[r2SCAN+rVV10] tetragonal NbGeAs (space group P4/nmm): largest principal plasma frequency = 2.58 eV, difference between the maximum and minimum plasma frequencies = 0.03 eV